When Pb2Lu2O5 (P4/mmm) (on the lattice of Ba2Lu2O5) is calculated with GGA-PBEsol, the hole mass (harmonic mean over directions) is 0.567 m_e, the elastic constant C11 is 86.49 GPa, the elastic constant C12 is 164.0 GPa, the elastic constant C13 is 55.72 GPa and the elastic constant C33 is 114.9 GPa.